We ran rSCAN on rhombohedral Al₂NP (R3m) (-4.5% (0001) biaxial strain, out-of-plane dimension fixed) and found that its energy relative to the unstrained cell is 57.09 meV/atom and its mean in-plane stress, positive in tension is -14.22 GPa.